With RPBE ΔSCF on r2SCAN+rVV10 geometries, we obtain for a surface Ni atom (bonded to 4 Si, and to C of the adsorbate; level with the adsorbate-free surface's top heavy atom) beside reacted acetic acid (split into C2H3O (on Ni and Si) and OH (on Si)) on pristine (010) facet of Pnma NiSi (smallest lattice constant b) (θ = 0.89 nm⁻²) (remark: its lab check passed, but had no case like this; the thin slab distorts; the surface is metastable, as it has a lower form; other products may be lower) a core-level Ni 2p3/2 binding-energy shift (relative to the substrate's own line) of -0.76 eV.